Calculated properties

With r²SCAN, we obtain for Ba$_4$Ag$_2$Ga (R$\bar{3}$m, no. 166) a density of states within about 0.4 eV of the Fermi level of 0.745 states/eV per atom.

With vdW-DF2, we obtain for substitutional Bi on the Sn site in SnSbAs$_2$ (R3m, no. 160) (1/7 substitution) a density of states within about 0.4 eV of the Fermi level of 0.504 states/eV per atom.